{"formula": "SnMg4SiO8", "sg": "F-43m, cubic", "xc": "SevenNet-0+D3(BJ) (machine-learned potential)", "G_VRH [GPa]": 76.45, "Hill Young's modulus EH [GPa]": 196.7, "C11 [GPa]": 233.8, "C12 [GPa]": 113.4, "C44 [GPa]": 89.73, "ν_VRH": 0.286}
{"formula": "HfTiS4", "sg": "P-3m1", "case": "+1% biaxial strain in the (0001) plane", "xc": "PBE+D3(BJ)", "lowest zone-centre optic mode frequency (negative when imaginary) [1/cm]": 29.19}
{"formula": "Al3Ti", "sg": "C2/m, monoclinic", "xc": "DFT (r2SCAN)", "minimum distance from Al to any other atom [Å]": 2.734}
{"formula": "ZnMgSSe", "sg": "Pmm2, orthorhombic", "case": "ε_[001] = -1%, uniaxial", "xc": "GLLB-SC", "orientationally averaged effective hole mass (harmonic average) [m₀]": 0.509}
{"formula": "Ga2Fe6C", "sg": "P4/mmm, tetragonal", "case": "ε_biax = -3.6% in the (100) plane, all other strains zero", "xc": "DFT (LDA)", "magnetic moment per atom [μB/atom]": 0.98}
{"formula": "Mo3CB2", "sg": "Amm2, orthorhombic", "case": "in the unit cell of Ta3CB2", "xc": "optB88-vdW", "mean density of states in a window of roughly ±0.4 eV centred on EF [states/eV per atom]": 0.548}
{"formula": "SbNbAs2Cl2", "sg": "P3m1", "xc": "DFT (r2SCAN)", "mean density of states in a window of roughly ±0.2 eV centred on EF [states/eV per atom]": 0.651}
{"formula": "Cu3Co", "sg": "Fm-3m, cubic", "xc": "DFT (LDA)", "mean density of states in a window of roughly ±0.2 eV centred on EF [states/eV per atom]": 1.301, "⟨vF⟩ [10⁵ m/s]": 1.460, "spin polarisation near the Fermi level [%]": -71.63, "highest spin moment of any atom [μB]": 0.876}
{"formula": "KSb2", "sg": "Fd-3m, cubic", "xc": "optB88-vdW", "remark": "doubtful", "mean density of states in a window of roughly ±0.2 eV centred on EF [states/eV per atom]": 0.830}
{"formula": "MoTa3Hf2C6", "sg": "Cm, monoclinic", "xc": "MACE-MPA-0 (machine-learned potential)", "G_VRH [GPa]": 221.8, "Hill Young's modulus EH [GPa]": 545.8}
{"formula": "Ga4In2Se3S3", "case": "2D sheet, uniaxial strain of +6% parallel to the shortest primitive vector", "xc": "DFT-PBE", "remark": "doubtful", "E_vac − E_VBM [eV]": 5.90}
{"formula": "TaSbO5", "sg": "P2/m, monoclinic", "xc": "PET-MAD-S 1.6 (machine-learned potential)", "mean atomic volume [Å³ per atom]": 12.2}
{"formula": "HgCdSSe", "sg": "P3m1, trigonal", "case": "uniaxially strained by +1.5% along [11-20], zero transverse strain", "xc": "DFT-PBE", "lowest zone-centre optic mode frequency (negative when imaginary) [1/cm]": 29.37}
{"formula": "spinel Zr3N4", "xc": "DFT-PBE", "remark": "doubtful", "orientationally averaged effective hole mass (harmonic average) [m₀]": 0.651}
{"formula": "cubic GeTiO3", "xc": "DFT (LDA)", "mean atomic volume [Å³ per atom]": 11.1}
{"formula": "Al3Ga3P4As2", "sg": "Pmm2, orthorhombic", "xc": "DFT (LDA)", "formation energy per atom [eV atom⁻¹]": -0.46}
{"formula": "SiO2", "sg": "P6_222, hexagonal", "case": "ε_[1-100] = -1.2%, uniaxial", "xc": "DFT-PBEsol", "lattice parameter along the a axis [Å]": 5.042, "lattice parameter c [Å]": 5.601, "mass density [g/cm³]": 2.410, "mean nearest-neighbour (NN) spacing [Å]": 1.615, "shortest O–neighbor distance in the first coordination shell [Å]": 1.615, "maximum first-shell O–neighbour separation r_max [Å]": 1.617, "experiment": "unstrained SiO2 (high quartz (hexagonal, called α in source), P6222): density 2.533 g/cm³ (high-temperature form); unstrained SiO2 (β-quartz, P6222): a = 5.01, c = 5.47 Å (high-temperature phase)"}
{"formula": "Mo2W2NbSi10", "sg": "Fmmm, orthorhombic", "case": "under biaxial strain of +0.8% in the (100) plane", "xc": "DFT-PBE", "mean density of states in a window of roughly ±0.4 eV centred on EF [states/eV per atom]": 0.215}
{"formula": "GeSi3O8", "sg": "C2/m", "case": "-2.4% biaxial strain in the (001) plane", "xc": "SevenNet-0 (machine-learned potential)", "lowest zone-centre optic mode frequency (negative when imaginary) [1/cm]": 225.0}
{"formula": "V2CaBaO6", "sg": "P-6m2, hexagonal", "xc": "optB88-vdW", "remark": "doubtful", "mean density of states in a window of roughly ±0.2 eV centred on EF [states/eV per atom]": 0.471, "spin polarisation near the Fermi level [%]": 76.61}
{"formula": "Fe3TeO6", "sg": "R-3, rhombohedral", "xc": "LAK", "remark": "not the ground state", "magnetic moment per atom [μB/atom]": 1.20}
{"formula": "HfCo2Si", "sg": "P4/mmm", "case": "+1% uniaxial strain along [110]", "xc": "LAK", "theoretical band gap [eV]": 0.00}
{"formula": "Pb6SeTe5", "sg": "C2/m, monoclinic", "xc": "PET-OMAD-S (machine-learned potential)", "lowest zone-centre optic mode frequency (negative when imaginary) [1/cm]": 29.11}
{"formula": "AlCdInO4", "sg": "R3m", "xc": "DFT (LDA)", "mean atomic volume [Å³ per atom]": 11.9}